DFT results

Crystal & System & Theory & Remark & Removal energy (at the easiest site found, with any ligands taken from the surface) [eV] \\
\hline
H-terminated Si(110) surface, one H atop each top Si atom, after F substitution of 7.2 H nm⁻² & removal of one surface atom as SiF2(g), 1.25 nm^2 surface supercell & r²SCAN+rVV10 & not checked against measurements; an upper bound & 3.76 \\